DFT results

1. Ti2TaNi2PdGe3 [Amm2, no. 38]: vdW-DF volume per atom 15.4 Å³ per atom
2. ordered InP0.25As0.75 [P-43m, no. 215]: PBEsol volume per atom 27.5 Å³ per atom